DFT results

PBEsol gives FePtNi6 [P4/mmm] (-4.5% biaxial strain in the (001) plane, other dimensions held) a total magnetic moment per atom of 0.78 μB per atom.
PBEsol gives CsAg2In2As3 [P-4m2] (+0.75% biaxial strain in the (001) plane) (remark: without LO-TO splitting) a maximum zone-center phonon frequency (no LO-TO splitting) of 186 1/cm.